Within r2SCAN meta-GGA, AgRbK2Cl4 in P2/m is found to have a median optical excitation energy of 10.27 eV.